First-principles data

Compound	Case	Theory	Remark	Result
amorphous InGaO_x (In/Ga = 1/5)	O atom (bonded to 1 In and 2 Ga; 2.79 Å from the defect) at an O vacancy holding one H (charge +1; as H on metal; the missing O was bonded to 1 In and 2 Ga; nearest metals Ga at 1.6 Å, Ga at 2.0 Å, In at 2.5 Å, Ga at 3.3 Å and Ga at 3.6 Å)	DFT-r2SCAN	not checked against measurements; a learned potential made the glass; without the cell's charged background, about 0.2 eV higher per unit of positive charge; with the core hole its sign may differ	O 1s binding energy shift in the initial-state approximation, relative to the O mean in the pristine film -0.14 eV; O 1s binding energy shift in the initial-state approximation, relative to the same atom without the defect 0.20 eV
amorphous In-Ga-Zn oxide (In:Ga:Zn = 2:1:3)	O atom (bonded to 4 Zn; 3.36 Å from the defect) at interstitial H (charge -1; as a hydroxyl; nearest metals Zn at 2.5 Å, In at 2.7 Å, Zn at 2.7 Å, Zn at 2.8 Å and In at 3.1 Å)	DFT-r2SCAN	not checked against measurements; a learned potential made the glass; metals trap two of the electrons, and in HSE06 such forms are almost never as stable as charge +1; includes a lasting rearrangement of the glass; without the cell's charged background, about 0.2 eV higher per unit of positive charge; with the core hole its sign may differ	O 1s binding energy shift in the initial-state approximation, relative to the O mean in the pristine film 0.71 eV; O 1s binding energy shift in the initial-state approximation, relative to the same atom without the defect 0.41 eV
amorphous In-Ga-Zn-O (In:Ga:Zn = 5:1:6)	O atom (bonded to 2 In and 2 Zn; 3.25 Å from the defect) at interstitial H (charge -1; as H on metal; nearest metals Zn at 1.6 Å, Zn at 1.7 Å, In at 3.1 Å, In at 3.4 Å and Zn at 3.4 Å)	DFT-r2SCAN	not checked against measurements; a learned potential made the glass; usually not the lowest form at this charge; includes a lasting rearrangement of the glass; without the cell's charged background, about 0.2 eV higher per unit of positive charge; with the core hole its sign may differ	O 1s binding energy shift in the initial-state approximation, relative to the O mean in the pristine film -0.25 eV; O 1s binding energy shift in the initial-state approximation, relative to the same atom without the defect 0.10 eV
amorphous InGaO_x (In/Ga = 2/1)	O atom (bonded to 3 In and 1 Ga; 3.05 Å from the defect) at an O vacancy (charge 0; the missing O was bonded to 2 In and 2 Ga; nearest metals Ga at 1.6 Å, In at 2.1 Å, Ga at 2.2 Å, In at 2.4 Å and Ga at 3.4 Å)	DFT-r2SCAN	not checked against measurements; a learned potential made the glass; the structure isn't a minimum in HSE06; with the core hole its sign may differ	O 1s binding energy shift in the initial-state approximation, relative to the O mean in the pristine film -0.04 eV; O 1s binding energy shift in the initial-state approximation, relative to the same atom without the defect -0.07 eV
amorphous In-Ga-Zn oxide (In:Ga:Zn = 10:1:1)	O atom (bonded to 3 In; 3.02 Å from the defect) at interstitial H (charge +1; as a hydroxyl; nearest metals Zn at 2.5 Å, In at 2.8 Å, In at 2.9 Å, In at 2.9 Å and In at 3.0 Å)	DFT-r2SCAN	not checked against measurements; a learned potential made the glass; without the cell's charged background, about 0.2 eV higher per unit of positive charge; with the core hole its sign may differ	O 1s binding energy shift in the initial-state approximation, relative to the O mean in the pristine film 0.01 eV; O 1s binding energy shift in the initial-state approximation, relative to the same atom without the defect 0.12 eV
amorphous In-Ga-Zn oxide (In:Ga:Zn = 2:1:2)	O atom (bonded to 1 In, 1 Ga and 2 Zn; 3.23 Å from the defect) at interstitial H (charge -1; as a hydroxyl; nearest metals In at 2.6 Å, In at 2.6 Å, Zn at 2.8 Å, In at 2.9 Å and Zn at 3.1 Å)	DFT-r2SCAN	not checked against measurements; a learned potential made the glass; it may ionize in a larger cell; metals trap two of the electrons, and in HSE06 such forms are almost never as stable as charge +1; without the cell's charged background, about 0.2 eV higher per unit of positive charge; with the core hole its sign may differ	O 1s binding energy shift in the initial-state approximation, relative to the O mean in the pristine film 0.71 eV; O 1s binding energy shift in the initial-state approximation, relative to the same atom without the defect -0.03 eV
amorphous InGaZnO4 of low density (5.24 g/cm³)	O atom (bonded to 2 Ga and 1 Zn; 3.55 Å from the defect) at an O vacancy with one H 2.5 Å away (charge -1; as H on metal; the missing O was bonded to 1 In and 2 Zn; the metals nearest to the vacant site are Zn at 1.2 Å, In at 1.9 Å, Zn at 2.8 Å, Ga at 3.1 Å and Ga at 3.4 Å)	DFT-r2SCAN	not checked against measurements; a learned potential made the glass; metals trap two of the electrons, and in HSE06 such forms are almost never as stable as charge +1; without the cell's charged background, about 0.2 eV higher per unit of positive charge; with the core hole its sign may differ	O 1s binding energy shift in the initial-state approximation, relative to the O mean in the pristine film 0.47 eV; O 1s binding energy shift in the initial-state approximation, relative to the same atom without the defect 0.51 eV
amorphous In-Ga-Zn-O (In:Ga:Zn = 1:3:6)	O atom (bonded to 1 Ga and 3 Zn; 1.82 Å from the defect) at an O vacancy with one H 3.7 Å away (charge -1; as H on metal; the missing O was bonded to 1 Ga and 3 Zn; the metals nearest to the vacant site are Ga at 1.3 Å, Ga at 1.7 Å, Zn at 2.3 Å, Zn at 3.3 Å and Zn at 3.4 Å)	DFT-r2SCAN	not checked against measurements; a learned potential made the glass; metals trap two of the electrons, and in HSE06 such forms are almost never as stable as charge +1; without the cell's charged background, about 0.2 eV higher per unit of positive charge; with the core hole its sign may differ	O 1s binding energy shift in the initial-state approximation, relative to the O mean in the pristine film -0.33 eV; O 1s binding energy shift in the initial-state approximation, relative to the same atom without the defect -0.13 eV
amorphous InZnO_x (In/Zn = 5/1)	O atom (bonded to 3 In and 1 Zn; 3.22 Å from the defect) at an O vacancy holding one H (charge -1; as H on metal; the missing O was bonded to 4 In; nearest metals In at 2.0 Å, In at 2.2 Å, In at 2.3 Å, In at 2.4 Å and Zn at 3.3 Å)	DFT-r2SCAN	not checked against measurements; a learned potential made the glass; it may ionize in a larger cell; metals trap two of the electrons, and in HSE06 such forms are almost never as stable as charge +1; without the cell's charged background, about 0.2 eV higher per unit of positive charge; with the core hole its sign may differ	O 1s binding energy shift in the initial-state approximation, relative to the O mean in the pristine film 0.20 eV; O 1s binding energy shift in the initial-state approximation, relative to the same atom without the defect 0.04 eV
amorphous GaZnO_x (Ga/Zn = 1/1)	O atom (bonded to 3 Ga; 2.96 Å from the defect) at an O vacancy with one H 3.9 Å away (charge -1; as H on metal; the missing O was bonded to 3 Ga; the metals nearest to the vacant site are Ga at 1.3 Å, Ga at 1.5 Å, Zn at 1.8 Å, Zn at 3.2 Å and Zn at 3.3 Å)	DFT-r2SCAN	not checked against measurements; a learned potential made the glass; metals trap two of the electrons; without the cell's charged background, about 0.2 eV higher per unit of positive charge; with the core hole its sign may differ	O 1s binding energy shift in the initial-state approximation, relative to the O mean in the pristine film 0.27 eV; O 1s binding energy shift in the initial-state approximation, relative to the same atom without the defect -0.11 eV
amorphous InZnO_x (In/Zn = 1/2)	O atom (bonded to 1 In and 3 Zn; 3.47 Å from the defect) at interstitial H (charge -1; as a hydroxyl; nearest metals Zn at 2.4 Å, Zn at 2.4 Å, In at 2.6 Å, In at 2.7 Å and Zn at 2.7 Å)	DFT-r2SCAN	not checked against measurements; a learned potential made the glass; it may ionize in a larger cell; metals trap two of the electrons, and in HSE06 such forms are almost never as stable as charge +1; includes a lasting rearrangement of the glass; without the cell's charged background, about 0.2 eV higher per unit of positive charge; with the core hole its sign may differ	O 1s binding energy shift in the initial-state approximation, relative to the O mean in the pristine film -0.17 eV; O 1s binding energy shift in the initial-state approximation, relative to the same atom without the defect -0.12 eV
amorphous In-Ga-Zn oxide (In:Ga:Zn = 2:3:1)	O atom (bonded to 2 In and 1 Ga; 3.47 Å from the defect) at an O vacancy holding one H (charge +1; as H on metal; the missing O was bonded to 2 In and 2 Ga; nearest metals Ga at 1.9 Å, Ga at 2.2 Å, In at 2.4 Å, In at 2.4 Å and Zn at 3.5 Å)	DFT-r2SCAN	not checked against measurements; a learned potential made the glass; without the cell's charged background, about 0.2 eV higher per unit of positive charge; with the core hole its sign may differ	O 1s binding energy shift in the initial-state approximation, relative to the O mean in the pristine film 0.22 eV; O 1s binding energy shift in the initial-state approximation, relative to the same atom without the defect 0.19 eV
amorphous In-Ga-Zn-O (In:Ga:Zn = 1:2:1)	O atom (bonded to 2 Ga and 1 Zn; 2.55 Å from the defect) at an O vacancy holding two H (charge 0; as two H on metals; the missing O was bonded to 2 Ga and 1 Zn; nearest metals Zn at 1.7 Å, Ga at 1.9 Å, Ga at 2.1 Å, Ga at 3.1 Å and Zn at 3.3 Å)	DFT-r2SCAN	not checked against measurements; a learned potential made the glass; with the core hole its sign may differ	O 1s binding energy shift in the initial-state approximation, relative to the O mean in the pristine film 0.15 eV; O 1s binding energy shift in the initial-state approximation, relative to the same atom without the defect 0.27 eV
amorphous InZnO_x (In/Zn = 1/1)	O atom (bonded to 1 In and 3 Zn; 3.88 Å from the defect) at an O vacancy with one H 3.6 Å away (charge -1; as H on metal; the missing O was bonded to 1 In and 3 Zn; the metals nearest to the vacant site are In at 2.0 Å, Zn at 2.1 Å, In at 2.4 Å, In at 2.6 Å and Zn at 3.1 Å)	DFT-r2SCAN	not checked against measurements; a learned potential made the glass; it may ionize in a larger cell; metals trap two of the electrons, and in HSE06 such forms are almost never as stable as charge +1; without the cell's charged background, about 0.2 eV higher per unit of positive charge; with the core hole its sign may differ	O 1s binding energy shift in the initial-state approximation, relative to the O mean in the pristine film 0.21 eV; O 1s binding energy shift in the initial-state approximation, relative to the same atom without the defect -0.19 eV
amorphous In-Ga-Zn-O (In:Ga:Zn = 3:2:1)	O atom (bonded to 1 In, 1 Ga and 2 Zn; 3.88 Å from the defect) at interstitial H (charge -1; as H on metal; nearest metals In at 1.9 Å, In at 2.2 Å, In at 2.7 Å, In at 2.8 Å and Ga at 2.9 Å)	DFT-r2SCAN	not checked against measurements; a learned potential made the glass; usually not the lowest form at this charge; without the cell's charged background, about 0.2 eV higher per unit of positive charge; with the core hole its sign may differ	O 1s binding energy shift in the initial-state approximation, relative to the O mean in the pristine film 0.16 eV; O 1s binding energy shift in the initial-state approximation, relative to the same atom without the defect -0.28 eV
amorphous In-Ga oxide (In:Ga = 1:1)	O atom (bonded to 3 Ga; 2.34 Å from the defect) at an O vacancy with one H 3.2 Å away (charge -1; as H on metal; the missing O was bonded to 1 In and 2 Ga; the metals nearest to the vacant site are In at 1.7 Å, Ga at 1.7 Å, Ga at 2.2 Å, Ga at 2.6 Å and Ga at 3.5 Å)	DFT-r2SCAN	not checked against measurements; a learned potential made the glass; metals trap two of the electrons, and in HSE06 such forms are almost never as stable as charge +1; includes a lasting rearrangement of the glass; without the cell's charged background, about 0.2 eV higher per unit of positive charge; with the core hole its sign may differ	O 1s binding energy shift in the initial-state approximation, relative to the O mean in the pristine film 0.35 eV; O 1s binding energy shift in the initial-state approximation, relative to the same atom without the defect 0.34 eV
non-crystalline Ga<sub>2</sub>O<sub>3</sub>	O atom (neighbours Ga at 1.76 Å (which has 4 O), Ga at 1.78 Å (4 O)), defect-free, quenched sample 5	DFT-r2SCAN	not checked against measurements; a learned potential made the glass	O 1s binding energy shift in the initial-state approximation, relative to the O mean in the pristine film -1.08 eV
amorphous InZnO_x (In/Zn = 1/3)	O atom (of a hydroxyl; neighbours Zn at 1.99 Å (which has 4 O), Zn at 1.99 Å (4 O), Zn at 1.99 Å (4 O); H at 1.033 Å; 1.03 Å from the defect) at interstitial H (charge +1; as a hydroxyl; nearest metals Zn at 2.4 Å, Zn at 2.4 Å, Zn at 2.5 Å, Zn at 2.5 Å and In at 3.0 Å)	DFT-r2SCAN	not checked against measurements; a learned potential made the glass; includes a lasting rearrangement of the glass; without the cell's charged background, about 0.2 eV higher per unit of positive charge; with the core hole its sign may differ	O 1s binding energy shift in the initial-state approximation, relative to the O mean in the pristine film 0.34 eV; O 1s binding energy shift in the initial-state approximation, relative to the same atom without the defect 0.53 eV
non-crystalline In<sub>2</sub>O<sub>3</sub>	O atom (bonded to 4 In; 3.82 Å from the defect) at interstitial H (charge -1; as a hydroxyl; nearest metals In at 2.5 Å, In at 2.7 Å, In at 2.8 Å, In at 2.9 Å and In at 2.9 Å)	DFT-r2SCAN	not checked against measurements; a learned potential made the glass; it may ionize in a larger cell; metals trap two of the electrons, and in HSE06 such forms are almost never as stable as charge +1; includes a lasting rearrangement of the glass; without the cell's charged background, about 0.2 eV higher per unit of positive charge; with the core hole its sign may differ	O 1s binding energy shift in the initial-state approximation, relative to the O mean in the pristine film -0.31 eV; O 1s binding energy shift in the initial-state approximation, relative to the same atom without the defect -0.14 eV
amorphous InZnO_x (In/Zn = 1/5)	O atom (bonded to 4 Zn; 3.74 Å from the defect) at interstitial H (charge +1; as a hydroxyl; nearest metals Zn at 2.3 Å, Zn at 2.4 Å, Zn at 2.5 Å, Zn at 2.6 Å and Zn at 3.1 Å)	DFT-r2SCAN	not checked against measurements; a learned potential made the glass; without the cell's charged background, about 0.2 eV higher per unit of positive charge; with the core hole its sign may differ	O 1s binding energy shift in the initial-state approximation, relative to the O mean in the pristine film 0.33 eV; O 1s binding energy shift in the initial-state approximation, relative to the same atom without the defect 0.26 eV
amorphous In-Ga-Zn-O (In:Ga:Zn = 1:4:1)	O atom (bonded to 1 In, 2 Ga and 1 Zn; 3.51 Å from the defect) at interstitial H (charge +1; as a hydroxyl; nearest metals Ga at 2.2 Å, Zn at 2.4 Å, Ga at 2.7 Å, In at 2.8 Å and In at 2.9 Å)	DFT-r2SCAN	not checked against measurements; a learned potential made the glass; without the cell's charged background, about 0.2 eV higher per unit of positive charge; with the core hole its sign may differ	O 1s binding energy shift in the initial-state approximation, relative to the O mean in the pristine film 0.10 eV; O 1s binding energy shift in the initial-state approximation, relative to the same atom without the defect 0.14 eV
amorphous GaZnO_x (Ga/Zn = 1/2)	O atom (bonded to 2 Ga and 2 Zn; to 1 Ga and 2 Zn without the defect; 2.67 Å from the defect) at interstitial H (charge -1; as a hydroxyl; nearest metals Zn at 2.3 Å, Zn at 2.4 Å, Zn at 2.6 Å, Zn at 2.7 Å and Ga at 3.0 Å)	DFT-r2SCAN	not checked against measurements; a learned potential made the glass; metals trap two of the electrons, and in HSE06 such forms are almost never as stable as charge +1; includes a lasting rearrangement of the glass; without the cell's charged background, about 0.2 eV higher per unit of positive charge; with the core hole its sign may differ	O 1s binding energy shift in the initial-state approximation, relative to the O mean in the pristine film 0.09 eV; O 1s binding energy shift in the initial-state approximation, relative to the same atom without the defect 0.49 eV
amorphous Ga-Zn oxide (Ga:Zn = 1:5)	O atom (bonded to 4 Zn; 2.67 Å from the defect) at an O vacancy holding one H (charge -1; as H on metal; the missing O was bonded to 1 Ga and 3 Zn; nearest metals Ga at 1.6 Å, Zn at 1.8 Å, Zn at 2.1 Å, Zn at 2.7 Å and Ga at 3.2 Å)	DFT-r2SCAN	not checked against measurements; a learned potential made the glass; metals trap two of the electrons, and in HSE06 such forms are almost never as stable as charge +1; without the cell's charged background, about 0.2 eV higher per unit of positive charge; with the core hole its sign may differ	O 1s binding energy shift in the initial-state approximation, relative to the O mean in the pristine film 0.23 eV; O 1s binding energy shift in the initial-state approximation, relative to the same atom without the defect 0.28 eV
amorphous GaZnO_x (Ga/Zn = 2/1)	O atom (bonded to 4 Zn; to 3 Zn without the defect; 3.58 Å from the defect) at interstitial H (charge +1; as a hydroxyl; nearest metals Ga at 2.4 Å, Zn at 2.5 Å, Zn at 2.6 Å, Ga at 2.7 Å and Ga at 3.0 Å)	DFT-r2SCAN	not checked against measurements; a learned potential made the glass; includes a lasting rearrangement of the glass; without the cell's charged background, about 0.2 eV higher per unit of positive charge; with the core hole its sign may differ	O 1s binding energy shift in the initial-state approximation, relative to the O mean in the pristine film -0.29 eV; O 1s binding energy shift in the initial-state approximation, relative to the same atom without the defect 0.80 eV